DFT results

Task: estimate the LAK result for L12 FeNi3.
Answer: theoretical band-gap energy 0.00 eV